DFT results

formula; case; functional; remark; isotropic ¹⁷O hyperfine coupling [MHz]; principal ¹⁷O hyperfine value (smallest in size) [MHz]; principal ¹⁷O hyperfine value (middle in size) [MHz]; principal ¹⁷O hyperfine value (largest in size) [MHz]
amorphous InGaZnO₄ with a low mass density of 4.75 g cm⁻³; "O atom (neighbours Zn at 1.90 Å (which has 3 O), Zn at 1.96 Å (4 O), In at 2.06 Å (3 O); 4.19 Å from the defect) at an O vacancy holding one H (charge 0; as H on metal; the missing O was bonded to 2 In and 1 Zn; nearest metals Zn at 1.7 Å, In at 2.3 Å, In at 2.4 Å, Ga at 3.2 Å and Ga at 3.7 Å)"; r2SCAN; "not checked against measurements; a learned potential made the glass; this form is never the stable one in HSE06"; -80.0; -62.0; -63.0; -115